Calculated properties

When Nd₃Mn₄Sn₄ (Immm, no. 71) is calculated with r2SCAN meta-GGA, the neodymium 5d occupation number per atom is 2.3, the centre of gravity of the occupied Nd 5d states with respect to the Fermi energy is -2.14 eV, the manganese 3d occupation number per atom is 5.5, the centre of gravity of the occupied Mn 3d states with respect to the Fermi energy is -3.34 eV, the tin 5s occupation number per atom is 1.4 and the centre of gravity of the occupied Sn 5s states with respect to the Fermi energy is -7.89 eV.
When ZnInGa₆ (P4/mmm, no. 123) is calculated with r2SCAN meta-GGA, the gallium 4s occupation number per atom is 1.3, the centre of gravity of the occupied Ga 4s states with respect to the Fermi energy is -5.29 eV, the gallium 4p occupation number per atom is 1.9 and the centre of gravity of the occupied Ga 4p states with respect to the Fermi energy is -4.30 eV.
We ran r2SCAN+rVV10 on AgScSnSe₄ (Imma, no. 74) and found that its silver 4d occupation number per atom is 9.8, its centre of gravity of the occupied Ag 4d states with respect to the Fermi energy is -3.37 eV, its scandium 3d occupation number per atom is 1.5, its tin 5s occupation number per atom is 1.3, its centre of gravity of the occupied Sn 5s states with respect to the Fermi energy is -7.88 eV and its tin 5p occupation number per atom is 2.0.
We ran r2SCAN+rVV10 on C28H32CdO9 (C2) and found that its cadmium 4d occupation number per atom is 10, its cadmium 4d band centre (filled states only, valence band top at zero) is -7.59 eV, its hydrogen 1s occupation number per atom is 0.6, its hydrogen 1s band centre (filled states only, valence band top at zero) is -6.00 eV, its carbon 2p occupation number per atom is 2.8 and its carbon 2p band centre (filled states only, valence band top at zero) is -5.07 eV.
When La₅Ge₂Bi (I4/mcm, no. 140) is calculated with r2SCAN meta-GGA, the germanium 4p occupation number per atom is 2.9, the centre of gravity of the occupied Ge 4p states with respect to the Fermi energy is -1.70 eV, the bismuth 6s occupation number per atom is 1.6, the centre of gravity of the occupied Bi 6s states with respect to the Fermi energy is -10.88 eV, the bismuth 6p occupation number per atom is 3.7 and the centre of gravity of the occupied Bi 6p states with respect to the Fermi energy is -2.48 eV.
When Sc3In (Pmmn) is calculated with r2SCAN meta-GGA, the scandium 3d occupation number per atom is 1.8, the centre of gravity of the occupied Sc 3d states with respect to the Fermi energy is -1.05 eV, the indium 5s occupation number per atom is 1.2, the centre of gravity of the occupied In 5s states with respect to the Fermi energy is -5.92 eV, the indium 5p occupation number per atom is 2.9 and the centre of gravity of the occupied In 5p states with respect to the Fermi energy is -1.98 eV.
We ran r2SCAN meta-GGA on TlCu₂S₂ (I4/mmm, no. 139) and found that its thallium 6s occupation number per atom is 1.9, its centre of gravity of the occupied Tl 6s states with respect to the Fermi energy is -4.90 eV, its thallium 6p occupation number per atom is 0.9, its copper 3d occupation number per atom is 9.6, its centre of gravity of the occupied Cu 3d states with respect to the Fermi energy is -2.50 eV and its sulfur 3p occupation number per atom is 4.8.
We ran r2SCAN+U on Mn₄OF₆ (P6₃mc, no. 186) and found that its manganese 3d occupation number per atom is 5.1, its manganese 3d band centre (filled states only, valence band top at zero) is -2.33 eV, its oxygen 2p occupation number per atom is 5.3, its oxygen 2p band centre (filled states only, valence band top at zero) is -2.79 eV, its fluorine 2p occupation number per atom is 5.7 and its fluorine 2p band centre (filled states only, valence band top at zero) is -4.92 eV.
We ran r2SCAN+U on Ba3Cu2RuO9 (C2/m) and found that its barium 5p occupation number per atom is 5.9, its centre of gravity of the occupied Ba 5p states with respect to the Fermi energy is -10.60 eV, its copper 3d occupation number per atom is 9.1, its centre of gravity of the occupied Cu 3d states with respect to the Fermi energy is -3.90 eV, its ruthenium 4d occupation number per atom is 5.4 and its centre of gravity of the occupied Ru 4d states with respect to the Fermi energy is -5.48 eV.
We ran r2SCAN meta-GGA on Pt₅CdSb (P4/mmm, no. 123) and found that its platinum 5d occupation number per atom is 9.1, its centre of gravity of the occupied Pt 5d states with respect to the Fermi energy is -2.96 eV, its cadmium 4d occupation number per atom is 10, its centre of gravity of the occupied Cd 4d states with respect to the Fermi energy is -8.69 eV, its antimony 5s occupation number per atom is 1.6 and its centre of gravity of the occupied Sb 5s states with respect to the Fermi energy is -10.49 eV.
We ran r2SCAN meta-GGA on MnGe (manganese monogermanide) (P6₃/mmc, no. 194) and found that its manganese 3d occupation number per atom is 5.7, its centre of gravity of the occupied Mn 3d states with respect to the Fermi energy is -2.76 eV, its germanium 4s occupation number per atom is 1.6, its centre of gravity of the occupied Ge 4s states with respect to the Fermi energy is -8.69 eV, its germanium 4p occupation number per atom is 3.1 and its centre of gravity of the occupied Ge 4p states with respect to the Fermi energy is -2.88 eV.
When C₁₀H₈I₃InO₂ (P1̄, no. 2) is calculated with r2SCAN+rVV10, the indium 5s occupation number per atom is 1.0, the indium 5s band centre (filled states only, valence band top at zero) is -5.42 eV, the indium 5p occupation number per atom is 1.5, the indium 5p band centre (filled states only, valence band top at zero) is -3.79 eV, the hydrogen 1s occupation number per atom is 0.7 and the hydrogen 1s band centre (filled states only, valence band top at zero) is -5.90 eV.
We ran r2SCAN+rVV10 on C₁₂H₁₆N₂O₅ (P1̄, no. 2) and found that its carbon 2p occupation number per atom is 2.6, its carbon 2p band centre (filled states only, valence band top at zero) is -4.81 eV, its hydrogen 1s occupation number per atom is 0.6, its hydrogen 1s band centre (filled states only, valence band top at zero) is -5.37 eV, its oxygen 2p occupation number per atom is 4.7 and its oxygen 2p band centre (filled states only, valence band top at zero) is -2.96 eV.
We ran r2SCAN meta-GGA on La₂Ag₂Ga₃ (C2/m, no. 12) and found that its lanthanum 5d occupation number per atom is 2.2, its centre of gravity of the occupied La 5d states with respect to the Fermi energy is -1.94 eV, its lanthanum 4f occupation number per atom is 0.1, its centre of gravity of the occupied La 4f states with respect to the Fermi energy is -1.60 eV, its silver 4d occupation number per atom is 9.7 and its centre of gravity of the occupied Ag 4d states with respect to the Fermi energy is -5.18 eV.
When Y₆Ge₂SbSe₃ (C2/m, no. 12) is calculated with r2SCAN+rVV10, the yttrium 4d occupation number per atom is 2.0, the germanium 4s occupation number per atom is 1.4, the centre of gravity of the occupied Ge 4s states with respect to the Fermi energy is -8.22 eV, the germanium 4p occupation number per atom is 3.3, the centre of gravity of the occupied Ge 4p states with respect to the Fermi energy is -1.78 eV and the antimony 5s occupation number per atom is 1.5.
We ran r2SCAN meta-GGA on Mn₄Co₁₁Ga₅ (R3̄m, no. 166) and found that its manganese 3d occupation number per atom is 5.7, its centre of gravity of the occupied Mn 3d states with respect to the Fermi energy is -2.29 eV, its cobalt 3d occupation number per atom is 7.9, its centre of gravity of the occupied Co 3d states with respect to the Fermi energy is -2.03 eV, its gallium 4s occupation number per atom is 1.3 and its centre of gravity of the occupied Ga 4s states with respect to the Fermi energy is -7.61 eV.